DFT results

Li4RuIrO6 (space group C2), +0.8% (010) biaxial strain by TPSS → highest spin magnetic moment among all atomic sites 1.672 μB
YCr2B6 (space group Immm) by r²SCAN → volume 9 Å³/atom